Calculated properties

gaseous BCl2(OH), name: dichloro(hydroxy)borane by ωB97X-D3(BJ) -> center-to-ligand d_min(B–Cl) 1.748 Å, largest B–Cl separation between centre and ligand 1.764 Å, B–O separation 1.345 Å, bond angle ∠(Cl–B–Cl) 120 °, smallest angle subtended at boron by its chlorine and oxygen neighbours 119 °, θ_max(Cl–B–O) 121 °